Calculated properties

Task: estimate the PBEsol result for AsLa₃OS₂ [C2/m, No. 12] (remark: doubtful: the gap is so narrow that the bands may be inverted).
Answer: electron effective mass m* 0.61 mₑ

Q: What does r²SCAN+SOC give for Ge₃NiPt₂Zr₃ [P3m1, No. 156] (+1% equibiaxial strain in (112̄0)) (remark: doubtful)?
A: The electron effective mass m* is 1.21 mₑ.

Task: estimate the r²SCAN+D3(BJ) result for dry ice (carbon dioxide) (at 1 gigapascals).
Answer: electron effective mass m* 0.71 mₑ

Task: estimate the MS2 result for Br₂Ca₂FH [P4̄m2, No. 115].
Answer: electron effective mass m* 0.64 mₑ

Q: What does r²SCAN give for HgMg₂SSe₂ [Cmc2₁, No. 36]?
A: The electron effective mass m* is 0.22 mₑ.

Q: What does mBJ give for AcBiCd₂O₆ [R3, No. 146]?
A: The electron effective mass m* is 0.43 mₑ.

Task: estimate the HSE06 result for KCuBi2O2Se2 [P-4m2].
Answer: electron effective mass m* 0.19 mₑ

Q: What does PBEsol give for INiO₆Rb [P312, No. 149]?
A: The electron effective mass m* is 2.85 mₑ.

Q: What does r²SCAN give for Au₃Bi₂KRb₂ [R3̄m, No. 166] ([0001]–[112̄0] shear strain: +3%)?
A: The electron effective mass m* is 0.32 mₑ.

Task: estimate the HISS result for C3H3N7S3 [P-1] (at 3 GPa) (remark: doubtful).
Answer: electron effective mass m* 0.93 mₑ

Task: estimate the r²SCAN result for As₃Rh₄SbZr₄ [P4̄3m, No. 215] (-2.25% uniaxial strain parallel to [001]) (remark: doubtful).
Answer: electron effective mass m* 0.35 mₑ

Task: estimate the MS2 result for Ba₂Cl₂PTl [P6̄m2, No. 187] (+3% equibiaxial strain in (0001)).
Answer: electron effective mass m* 0.42 mₑ

Q: What does HISS give for C4H4N8 [P21/c] (at 4 GPa)?
A: The electron effective mass m* is 1.27 mₑ.

Q: What does PBEsol give for CdMg3O4 [Pmm2]?
A: The electron effective mass m* is 0.29 mₑ.

Q: What does r²SCAN+D3(BJ) give for SSeW [P6̄m2, No. 187] (+1% equibiaxial strain in (0001))?
A: The electron effective mass m* is 0.41 mₑ.

Q: What does r²SCAN+D3(BJ) give for C₄H₄BI₃N₂ [P1̄, No. 2] (remark: doubtful)?
A: The electron effective mass m* is 3.47 mₑ.

Q: What does HSE06 give for MgZn5S4Se2 [P3m1] (at 2 GPa)?
A: The electron effective mass m* is 0.19 mₑ.

Task: estimate the r²SCAN+D3(BJ) result for MgO₆Sn₅ [P4mm, No. 99] (-1% equibiaxial strain in (001)).
Answer: electron effective mass m* 0.37 mₑ

Q: What does r²SCAN+D3(BJ) give for C₃H₆O [P2₁/c, No. 14] (at 6 gigapascals) (remark: doubtful)?
A: The electron effective mass m* is 2.47 mₑ.

Q: What does PBEsol give for BeMn₃Te₄ [P4̄m2, No. 115]?
A: The electron effective mass m* is 4.91 mₑ.

Q: What does GAM give for Hf₂O₈TiZr [C2/m, No. 12] (+1% equibiaxial strain in (001)) (remark: doubtful)?
A: The electron effective mass m* is 1.26 mₑ.

Q: What does GAM give for Al₃F₄S₄Sc [P3m1, No. 156]?
A: The electron effective mass m* is 1.31 mₑ.

Task: estimate the SG4 result for Al₇P₄Sb₃ [R3, No. 146].
Answer: electron effective mass m* 0.30 mₑ

Task: estimate the r²SCAN result for Cu₂Nb₂O₇ [C2/m, No. 12].
Answer: electron effective mass m* 1.75 mₑ

Q: What does r²SCAN give for FNa₃Te [Pm3̄m, No. 221] (remark: doubtful: differences from other cells or methods may come from unequal k-meshes, smearings or other settings)?
A: The electron effective mass m* is 0.26 mₑ.

Q: What does r²SCAN give for Fe₃Nb₂Sn₂ [R3m, No. 160]?
A: The electron effective mass m* is 0.40 mₑ.

Task: estimate the LDA result for C₉H₁₀As₂ [P2₁, No. 4] (remark: doubtful).
Answer: electron effective mass m* 4.90 mₑ

Task: estimate the PBEsol result for RbNaBi2Ti4O12 [Amm2] (remark: doubtful: two programs disagree under PBEsol).
Answer: electron effective mass m* 0.95 mₑ

Task: estimate the PBEsol+D3 result for CsI₅Zn₂ [C2, No. 5].
Answer: electron effective mass m* 0.35 mₑ

Q: What does HSE06 give for BrCaO₆Rh [P312, No. 149] (at the lattice parameters of SrRhO₆Br)?
A: The electron effective mass m* is 1.24 mₑ.

Q: What does r²SCAN give for perovskite potassium trifluoronickelate (+1.5% equibiaxial strain in (001))?
A: The electron effective mass m* is 2.44 mₑ.

Task: estimate the LDA result for MgInBr3 [Pnma].
Answer: electron effective mass m* 0.49 mₑ